Q: What does r2SCAN+rVV10 give for Pb2HgO2I2 (space group C2/m)?
A: The computed smallest direct bandgap minus fundamental bandgap of an isolated layer is 0.32 eV, the isolated-layer ionization energy IE (work function if metallic) is 6.04 eV, the vacuum-level shift from one side of a freestanding layer to the other is 0.00 eV, the computed E_g(monolayer) − E_g(bulk) is 0.55 eV and the areal magnetization of an isolated monolayer is 0 μB per nm².

Q: What does r2SCAN+rVV10 give for Pb3SnS3I2 (space group No. 156)?
A: The computed smallest direct bandgap minus fundamental bandgap of an isolated layer is 0.00 eV, the isolated-layer ionization energy IE (work function if metallic) is 5.67 eV, the vacuum-level shift from one side of a freestanding layer to the other is 0.06 eV, the computed E_g(monolayer) − E_g(bulk) is 0.20 eV and the areal magnetization of an isolated monolayer is 0 μB per nm².

Q: What does rev-vdW-DF2 give for PbTeO3 (space group P21/c)?
A: The computed smallest direct bandgap minus fundamental bandgap of an isolated layer is 0.13 eV, the isolated-layer ionization energy IE (work function if metallic) is 5.22 eV, the vacuum-level shift from one side of a freestanding layer to the other is 0.00 eV, the computed E_g(monolayer) − E_g(bulk) is 0.49 eV and the areal magnetization of an isolated monolayer is 0 μB per nm².

Q: What does r2SCAN+D4 give for AlGeTe3 (space group No. 148)?
A: The computed smallest direct bandgap minus fundamental bandgap of an isolated layer is 0.10 eV, the isolated-layer ionization energy IE (work function if metallic) is 5.53 eV, the vacuum-level shift from one side of a freestanding layer to the other is 0.00 eV, the computed E_g(monolayer) − E_g(bulk) is 0.20 eV and the areal magnetization of an isolated monolayer is 0 μB per nm².

Task: estimate the rev-vdW-DF2 result for LaBiOS2 (space group P21/m).
Answer: computed smallest direct bandgap minus fundamental bandgap of an isolated layer 0.00 eV, isolated-layer ionization energy IE (work function if metallic) 5.43 eV, vacuum-level shift from one side of a freestanding layer to the other 0.00 eV, computed E_g(monolayer) − E_g(bulk) 0.18 eV and areal magnetization of an isolated monolayer 0 μB per nm²

Task: estimate the r2SCAN+rVV10 result for Ge7Sb2Se10 (space group No. 8).
Answer: computed smallest direct bandgap minus fundamental bandgap of an isolated layer 0.00 eV, isolated-layer ionization energy IE (work function if metallic) 5.05 eV, vacuum-level shift from one side of a freestanding layer to the other 0.30 eV, computed E_g(monolayer) − E_g(bulk) 0.08 eV and areal magnetization of an isolated monolayer 0 μB per nm²

Q: What does r2SCAN+rVV10 give for CrSeCl (space group Pmma)?
A: The computed smallest direct bandgap minus fundamental bandgap of an isolated layer is 0.00 eV, the isolated-layer ionization energy IE (work function if metallic) is 6.03 eV, the vacuum-level shift from one side of a freestanding layer to the other is 0.00 eV, the computed E_g(monolayer) − E_g(bulk) is 0.02 eV and the areal magnetization of an isolated monolayer is 0 μB per nm².

Q: What does r2SCAN+D4 give for HfNI (space group No. 11) (orbitals: Hf I N)?
A: The computed smallest direct bandgap minus fundamental bandgap of an isolated layer is 0.18 eV, the isolated-layer ionization energy IE (work function if metallic) is 6.01 eV, the vacuum-level shift from one side of a freestanding layer to the other is 0.00 eV, the computed E_g(monolayer) − E_g(bulk) is 0.08 eV and the areal magnetization of an isolated monolayer is 0 μB per nm².